Simulation summary

GdOI (P4/nmm) / r²SCAN+rVV10 / largest sphere-integrated spin magnetisation: 6.85 Bohr magnetons
TaNi2Pt5 (Pbam) / r2SCAN / largest sphere-integrated spin magnetisation: 0.57 Bohr magnetons / energy by which the best altermagnetic configuration is favored over the best non-altermagnetic one: -18 meV per magnetic atom
Sc8RhCu2 (C2/m) / r2SCAN / largest sphere-integrated spin magnetisation: 0.15 Bohr magnetons
WCr2B4 (Immm) / r2SCAN / largest sphere-integrated spin magnetisation: 1.69 Bohr magnetons
CsRhPuS3 (P2_1/m) / r²SCAN+rVV10 / largest sphere-integrated spin magnetisation: 4.38 Bohr magnetons
TiV2Ni (P4mm) / r2SCAN / largest sphere-integrated spin magnetisation: 1.12 Bohr magnetons
Y2CoPt4Ga3 (P-4m2) / r2SCAN / largest sphere-integrated spin magnetisation: 1.99 Bohr magnetons
MnRhBi3 (Cmmm) / r²SCAN+rVV10 / largest sphere-integrated spin magnetisation: 4.20 Bohr magnetons
Rb2LiUSe4 (P2/m) / r²SCAN+rVV10 / largest sphere-integrated spin magnetisation: 1.33 Bohr magnetons
Rb3KRu2O8 (P-3m1) / r2SCAN / largest sphere-integrated spin magnetisation: 0.79 Bohr magnetons
NaRu2O4 (Pnma) / r2SCAN / largest sphere-integrated spin magnetisation: 0.80 Bohr magnetons / energy by which the best altermagnetic configuration is favored over the best non-altermagnetic one: -13 meV per magnetic atom
BaLaZnRuO6 (P1) / r2SCAN / largest sphere-integrated spin magnetisation: 1.53 Bohr magnetons
C6H4CoN4O2 (P2_12_12_1) / r²SCAN+rVV10 / largest sphere-integrated spin magnetisation: 2.44 Bohr magnetons / average spin splitting in the highest 1 eV of occupied states: 0.002 eV / average spin splitting in the lowest 1 eV of unoccupied states: 0.005 eV / energy by which the best altermagnetic configuration is favored over the best non-altermagnetic one: 0.3 meV per magnetic atom
CrFeNi2 (I4/mmm) / r2SCAN / largest sphere-integrated spin magnetisation: 3.01 Bohr magnetons
Al2TiBr8 (C2/c) / r²SCAN+U+rVV10 / largest sphere-integrated spin magnetisation: 1.63 Bohr magnetons
W6Mn6C (Fd-3m) / r2SCAN / largest sphere-integrated spin magnetisation: 2.51 Bohr magnetons / average spin splitting in the highest 1 eV of occupied states: 0.057 eV / average spin splitting in the lowest 1 eV of unoccupied states: 0.045 eV / maximal spin polarization P of the charge current: 17 % / energy by which the best altermagnetic configuration is favored over the best non-altermagnetic one: 11 meV per magnetic atom
BaMn(CO3)F2 (P6_3/m) / r²SCAN+U / largest sphere-integrated spin magnetisation: 4.15 Bohr magnetons
Sc2TiZnC (P4/mmm) / r2SCAN / largest sphere-integrated spin magnetisation: 0.25 Bohr magnetons
Sr2FeO3F (P4/nmm) / r²SCAN+U / largest sphere-integrated spin magnetisation: 3.78 Bohr magnetons
Ru2MnAl (P4/mmm) / r2SCAN / largest sphere-integrated spin magnetisation: 3.32 Bohr magnetons
Ba2Mn3Bi2O2 (I4/mmm) / r2SCAN / largest sphere-integrated spin magnetisation: 4.20 Bohr magnetons
La6FeCl11 (C2/m) / r²SCAN+rVV10 / largest sphere-integrated spin magnetisation: 0.72 Bohr magnetons
Cs2CdVBr6 (Fm-3m) / r²SCAN+U+rVV10 / largest sphere-integrated spin magnetisation: 2.60 Bohr magnetons
Cs2AgVCl6 (C2/m) / r²SCAN+U+rVV10 / largest sphere-integrated spin magnetisation: 1.77 Bohr magnetons